Ba4Si3O10 (space group I4/mmm)
functional: SOGGA11
average electron effective mass: 0.51 mₑ

N2O (space group Pnma)
functional: HSE06+D3
average electron effective mass: 1.62 mₑ

NbVIr10 (space group C2/m), at the lattice parameters of ZrNbIr10
functional: r2SCAN
N(E) within ~0.4 eV of EF: 0.713 states/eV per atom
Hill-averaged shear modulus GH: 188.7 GPa
VRH Young's modulus: 463.8 GPa
Poisson's ratio (Voigt–Reuss–Hill average): 0.229
longitudinal sound velocity vl (polycrystalline): 5.288 km/s
transverse wave speed cT in a polycrystalline solid: 3.134 km/s

NaAl2TaO6 (space group R-3)
functional: LDA
remark: doubtful: it includes the strain energy of another functional's geometry
formation energy per atom: -3.13 eV atom⁻¹